Calculations on Sn2SiGeO8 (Immm) (-1.5% equibiaxial strain in (001)) with PET-MAD-S 1.6 (machine-learned potential) yield a strain energy of 10.91 meV per atom and an average of the two in-plane principal stresses (tension taken as positive) of -11.68 GPa.

Calculations on NiVSi (F-43m) (+4.5% equibiaxial strain in (111)) with PBEsol (remark: doubtful) yield a strain energy of 50.94 meV per atom.

With PBE, we obtain for a 2D sheet of SnHfSe2Te2 (strained +1.5% along both in-plane axes) (remark: doubtful) a strain energy of 3.503 meV per atom.

Calculations on BaSr2Ru3O9 (P4/mmm) (-3% uniaxial strain along [100], other dimensions held) with MACE-MPA-0 (machine-learned potential) yield a strain energy of 9.106 meV per atom and a uniaxial stress (+ tensile, − compressive) of -7.888 GPa.

Calculations on Bi2Pb2Se5 (P-3m1) (+2% equibiaxial strain in (0001)) with rev-vdW-DF2 yield a strain energy of 4.946 meV per atom and an average of the two in-plane principal stresses (tension taken as positive) of 1.442 GPa.

Calculations on In5PAs4 (R3m) (+3.38% [11-20]/[1-100] shear strain) with PBE+D4 yield a strain energy of 2.867 meV per atom and a σ_shear of 0.986 GPa.

Calculations on PbSn2Si5 (Pm) (+3.6% biaxial strain in (001), no Poisson relaxation) with GFN1-xTB (tight binding) yield a strain energy of 29.06 meV per atom and an average of the two in-plane principal stresses (tension taken as positive) of 4.431 GPa.

Calculations on CdCsF2I (Pmmm) (-1% equibiaxial strain in (001)) with PBE yield a strain energy of 1.036 meV per atom and an average of the two in-plane principal stresses (tension taken as positive) of -0.640 GPa.